First-principles data

crystal, symmetry, functional, "electrons per atom (filled shells, B 2p)", "band centre from the Fermi level (filled shells, B 2p) [eV]"
Ir2Rh4Zr2B, #139, r2SCAN, 2.5, -5.27